| crystal | system | method | result |
|---|---|---|---|
| transition state in the aqueous oxidation of the Si-H bond of SiH(CH3)2-H (a cluster model of hydrogen-rich SiC or SiCO) by HO2⁻ | 3 further explicit waters, etchant at 1 mol/L, one-step oxidation; at this point: Si-O forms, H-O forms, Si-H breaks, O-O breaks and H transfer | B3LYP-D4/C-PCM | distance between the central Si and the leaving H 1.639 Å; magnitude of the unstable-mode frequency 602 cm^-1; length of the forming Si–O bond 1.763 Å; bond angle between the attacking and departing groups 62 ° |
| third transition state in the aqueous cleavage of the Si-H bond of Si(SiH3)2(OH)-H (a cluster model of silicon) by water (helped by NH3) | 3 further explicit waters, etchant at 1 mol/L, associative path; at this point: H transfer | B3LYP-D4/C-PCM | distance between the central Si and the leaving H 4.440 Å; magnitude of the unstable-mode frequency 1285 cm^-1 |